Computed values

Task: estimate the MACE-MPA-0 (machine-learned potential) result for rock-salt indium(III) nitride (cell parameters taken from ScN).
Answer: arithmetic mean of the Voigt and Reuss shear moduli 139.1 GPa, isotropic Young's modulus in the Voigt–Reuss–Hill (VRH) scheme 364.6 GPa, C11 524.5 GPa, C12 218.9 GPa, C44 130.6 GPa and ν_VRH 0.311